With r²SCAN, we obtain for Ti2Ta3Mo4 (space group P-3m1, #164) (remark: metallic, and in good metals electrons carry most of the heat) a ratio of bulk to shear moduli (K/G) of 3.59, a longitudinal elastic wave velocity (vl) of 4.91 km/s, a transverse acoustic velocity of 2.21 km/s, an average sound velocity of 2.50 km/s, a θ_Debye of 292 K and a lower limit of lattice thermal conductivity of 0.80 W/m-K.